{"compound": "amorphous Al2O3 film on amorphous InGaZnO4", "system": "model's only O atom bonded to two Al and two Ga in the amorphous Al2O3 in a stack", "method": "PBEsol on HSE06 geometries", "remark": "atoms' shifts narrowly missed their lab check; one small model of the interface; the band offset between the layers probably has the wrong sign", "initial-state O 1s binding-energy shift (relative to the mean line inside the amorphous InGaZnO4) [eV]": 0.36}
{"compound": "In-Ga-Zn oxide (amorphous, 3:1:1 metal atomic ratio)", "system": "O atom (bonded to 1 In, 1 Ga and 2 Zn; 2.91 Å from the defect) at an O vacancy holding one H (charge +1; as H on metal; the missing O was bonded to 3 In and 1 Ga; nearest metals Ga at 1.7 Å, In at 2.3 Å, In at 2.6 Å, In at 2.7 Å and In at 3.3 Å)", "method": "r²SCAN", "remark": "not checked against measurements; a learned potential made the glass; without the cell's charged background, about 0.2 eV higher per unit of positive charge; with the core hole its sign may differ", "initial-state O 1s binding-energy shift (relative to its element's mean in the defect-free film) [eV]": 0.02, "initial-state O 1s binding-energy shift (relative to the same atom without the defect) [eV]": 0.03}
{"compound": "amorphous InGaZnO4 quenched at 270 K/ps", "system": "O atom (bonded to 2 In, 1 Ga and 1 Zn; to 1 In, 1 Ga and 1 Zn without the defect; 3.36 Å from the defect) at interstitial H (charge -1; as a hydroxyl; nearest metals Zn at 2.6 Å, In at 2.6 Å, In at 2.7 Å, Ga at 3.0 Å and In at 3.4 Å)", "method": "r²SCAN", "remark": "not checked against measurements; a learned potential made the glass; metals trap two of the electrons, and in HSE06 such forms are almost never as stable as charge +1; without the cell's charged background, about 0.2 eV higher per unit of positive charge; with the core hole its sign may differ", "initial-state O 1s binding-energy shift (relative to its element's mean in the defect-free film) [eV]": -0.02, "initial-state O 1s binding-energy shift (relative to the same atom without the defect) [eV]": 0.23}
{"compound": "non-crystalline Ga2O3", "system": "O atom (bonded to 3 Ga; 3.01 Å from the defect) at interstitial H (charge +1; as a hydroxyl; nearest metals Ga at 2.3 Å, Ga at 2.6 Å, Ga at 2.7 Å, Ga at 2.8 Å and Ga at 2.9 Å)", "method": "r²SCAN", "remark": "not checked against measurements; a learned potential made the glass; includes a lasting rearrangement of the glass; without the cell's charged background, about 0.2 eV higher per unit of positive charge; with the core hole its sign may differ", "initial-state O 1s binding-energy shift (relative to its element's mean in the defect-free film) [eV]": 0.46, "initial-state O 1s binding-energy shift (relative to the same atom without the defect) [eV]": 0.08}